Simulation summary

Task: estimate the PBEsol0 result for Mg<sub>2</sub>SnPbPAs<sub>3</sub> in P1 (remark: doubtful: it includes the strain energy of another functional's geometry).
Answer: energy of mixing from Mg2Sn2PAs3 and Mg2Pb2PAs3 in the C2 structure -0.012 meV/atom